First-principles data

Lu2Se3 (space group P-3m1) was studied in HSE12, where its theoretical min. direct gap equals 3.825 eV and its total energy with respect to the R-3c structure equals 51.71 meV per atom.